compound, case, functional, remark, "energy change of the surface reaction, each species adsorbed on its own [eV]"
reaction Ru(chd)(CO)2* → Ru(chd)(CO)* + CO* on Ru(10-15), "chd: 1,3-cyclohexadiene", RPBE//rev-vdW-DF2, this method puts whole depositions too far uphill, 0.00
H2O* → OH* + H* on Mo(110) precovered with 10.7 O/nm², slab cell with a surface area of 1.12 nm², r²SCAN+rVV10//rev-vdW-DF2, not checked against measurements; the layer rearranges into a lower form than its reference; the layer has a lower arrangement that the search missed, -1.07